DFT results

| Crystal | Functional | Work of separation [J/m²] | Shortest distance across [Å] | Interface dipole [eV] |
|---|---|---|---|---|
| film of R-3c InF3(10-14) on P43212 ZnP2(001) | r²SCAN+rVV10 | 1.08 | 1.94 | 2.13 |